Computed values

crystal  symmetry  theory  r²SCAN spin-splitting energy ΔE at the CBM [meV]  coefficient of the k-linear term in the conduction-band-edge spin splitting calculated with r2SCAN [eV Å]  Rashba-like share of the spin pattern at the bottom of the conduction band (r2SCAN meta-GGA) [%]  fraction of the CBM spin texture along a single axis (r2SCAN) [%]  overall single-axis fraction of the CBM spin texture (r2SCAN) [%]  valley splitting at the valence band maximum (r2SCAN) [meV]
rhombohedral Li2Hf2IrPtAlSn  No. 160  r2SCAN with spin-orbit coupling  60  0.26  90  62  50  0.000